NaLi6BiO6 [R-3m] by MACE-MPA-0 (machine-learned potential) -> E_f -1.8 eV/atom
CrVS4 [P-6m2], under +6.75% shear between [11-20] and [0001] by LDA -> DOS near E_F (about ±0.2 eV) 0.506 states/eV per atom, maximum local spin moment 0.000 μ_B